{"compound": "TiNb2Fe2Pd", "space_group": "I4mm", "method": "DFT (LDA)", "remark": "doubtful: it includes the strain energy of another functional's geometry", "ΔE_mix vs. P4/mmm Ti3Fe2Pd and P4/mmm Nb3Fe2Pd [meV per atom]": -40.80}